In-Ga-Zn oxide (amorphous, 1:3:6 metal atomic ratio), Ga atom (neighbours O at 1.82, 1.83, 1.84 and 1.86 Å; nearest metal Zn at 2.91 Å; 2.6 Å from the defect) at interstitial H (charge 0; as H on metal; nearest metals Zn at 1.7 Å, In at 2.3 Å, Zn at 2.5 Å, Ga at 2.6 Å and Ga at 3.2 Å); r²SCAN (remark: a learned potential made the glass; the structure isn't a minimum in HSE06; this form is never the stable one in HSE06); net s spin on the atom (in its PAW sphere) -0.001 electrons; net p spin on the atom (in its PAW sphere) -0.002 electrons; net d spin on the atom (in its PAW sphere) 0.000 electrons
quartz (SiO<sub>2</sub>) [No. 154], sulfur incorporated on the oxygen sublattice adjacent to sulfur incorporated on the oxygen sublattice, charge +2, atom: S with 1 S at 2.13 Å and 2 Si at 2.21 to 2.32 Å, part of the defect; r²SCAN; Bader charge of S (ground state) -0.69 e
hydroxylated ZrO<sub>2</sub>(-111) in the monoclinic phase, with 4.5 bridging OH/nm², tricarbonyl(1,3-cyclohexadiene)ruthenium adsorbed, 1.33 nm² supercell; ωB97M-V//r2SCAN+rVV10 (remark: not checked against measurements); molecular adsorption energy (negative if bound) -0.91 eV
adsorbed CN on Pt(111); rev-vdW-DF2; net Bader charge on the adsorbate -0.43 e; work function change on adsorption (one adsorbate per 1.29 nm²) 0.21 eV; highest harmonic wavenumber of the adsorbate 1688 cm-1
a single W adatom on one layer of pseudomorphic Nb on W(110); RPBE (remark: the same calculation in r2SCAN+rVV10 missed its lab check on metal adatoms; functionals disagree on its spin; the added element's arrangement is assumed); adsorption energy from the free atom (negative if bound) -5.193 eV
SiH<sub>2</sub>I<sub>2</sub>(a) → SiHI<sub>2</sub>(a) + H(a) on the Si-terminated (112) face of the tetragonal polymorph of WSi<sub>2</sub>; harmonic transition-state theory on rev-vdW-DF2 (remark: this method missed its lab check on barriers); log10 of the forward rate constant in s⁻¹ (200 °C) 11.1; log10 of the forward rate constant in s⁻¹ (300 °C) 11.3; log10 of the forward rate constant in s⁻¹ (400 °C) 11.5; log10 of the backward rate constant in s⁻¹ (300 °C, per site at unit coverages) 0.1; log10 of the reaction probability per collision from the gas (300 °C) -0.5
hydrogen-terminated germanium (111) with one Ge-H bond per top-layer atom, etch step (*Ge)2GeF2 + HF(g) → (*Ge)GeF3 + *GeH (HF breaking the Ge-Ge back bond; once the site has reacted with 1 HF), 1.25 nm² surface cell; r2SCAN+rVV10; Ge-F distance at the transition state (a bond that the reaction forms) 1.97 Å; Ge-H distance at the transition state (a bond that the reaction forms) 1.78 Å; F-H distance at the transition state (a bond that the reaction breaks) 1.20 Å; Ge-Ge distance at the transition state (a bond that the reaction breaks) 2.96 Å; lower bound on the transition state's imaginary frequency 845 cm-1
dangling bond on an As atom back-bonded to one As, one Ga and one In, near the interface between Al<sub>2</sub>O<sub>3</sub> and In<sub>0.5</sub>Ga<sub>0.5</sub>As(001) terminated by As, 0.9 Å deep in In<sub>0.5</sub>Ga<sub>0.5</sub>As, interface 1, top As-terminated In<sub>0.5</sub>Ga<sub>0.5</sub>As(001)/Al<sub>2</sub>O<sub>3</sub> interface; TASK (remark: one site in one model; the carrier is trapped on other atoms nearby; the same calculation in HSE06 failed its lab check on Si and SiC); effective correlation energy U (charge 0) 0.52 eV
isolated Mg⁰–Te⁰ atom pair, lowest state identified, atoms colliding head-on, vs. initial relative kinetic energy; scalar-relativistic PBE0 (remark: not checked against measurements); distance of closest approach (at 1000 eV) 0.531 Å
bare Cu(111) surface, reaction BCl3 → BCl2* + Cl* (dissociative adsorption), 0.88 nm² surface cell; RPBE//r2SCAN+rVV10 (remark: r2SCAN+rVV10 missed its lab check on barriers); activation barrier (from the adsorbed state) 0.20 eV; transition-state energy (relative to the separated reactants) 1.03 eV; reverse barrier 0.38 eV; overall barrier (largest rise from any state to a later one) 1.03 eV
O interstitial in an amorphous In-Zn mixed oxide (In:Zn = 2:1 by moles of metal), at a site where it rests at charge 0 as a peroxide ion, with O bonded to In at 2.20 Å, In at 2.26 Å, and O bonded to In at 2.18 Å, In at 2.26 Å, In at 2.31 Å, Fermi level at the conduction band minimum, against ½O2; HISS (remark: a learned potential made the glass; not checked against measurements, and a related check on crystals missed; one site in one model); formation energy (charge 0) 0.47 eV; formation energy (charge -2) -0.86 eV
m-HfO<sub>2</sub>, fluorine incorporated on the oxygen sublattice adjacent to nitrogen incorporated on the oxygen sublattice, charge +1, spin 1/2, on the O site with 3 Hf at a mean 2.08 Å and the O site with 3 Hf at a mean 2.08 Å, about C1 symmetry, nucleus: Hf with 6 O at 2.04 to 2.23 Å and 1 N at 2.12 Å, 2.12 Å from the atom with the most spin; r2SCAN on HSE06 geometries (remark: this charge is never the stable one); net spin on the atom (in its Voronoi cell) -0.006 electrons
P63mc GaN containing 1.2×10²¹ cm⁻³ of Si_N substitutional defects (2.78% of N sites), periodic neutral impurities, r2SCAN lattice of the undoped host, spin-orbit coupling neglected; r²SCAN (remark: not checked against measurements); magnetic moment per dopant 1 μB; magnetic moment on Si 0.18 μB; magnetic moment on Si's neighbors 0.15 μB
low-density non-crystalline InGaZnO<sub>4</sub> (mass density 5.53 g/cm³), O atom (neighbours Zn at 1.85 Å (which has 4 O), In at 2.11 Å (4 O), In at 2.15 Å (6 O); 2.87 Å from the defect) at an O vacancy (charge +1; the missing O was bonded to 2 In and 1 Ga; nearest metals In at 1.9 Å, In at 2.2 Å, Ga at 2.9 Å, Ga at 3.2 Å and Zn at 3.2 Å); LAK on r2SCAN geometries (remark: a learned potential made the glass; this form is never the stable one in HSE06); net s spin on the atom (in its PAW sphere) 0.007 electrons; net p spin on the atom (in its PAW sphere) 0.065 electrons
gas-phase dissociative ionization e⁻ + Ru(NMe2)2 → Ru(NMe2) + NMe2⁺ + 2 e⁻; r2SCAN-D4//ωB97X-D3(BJ) (remark: not checked against measurements; a ground state's spin is unsure; the ion is taken intact, though it has a lower isomer); thermochemical threshold energy at 0 K 11.53 eV
a-InZnO (In:Zn = 1:3), Zn atom (bonded to 5 O at 1.95 to 2.39 Å), pristine, quenched model 1; r2SCAN with semicore states (remark: such values missed their lab check; a learned potential made the glass); quadrupole coupling C_Q of ⁶⁷Zn -15.8 MHz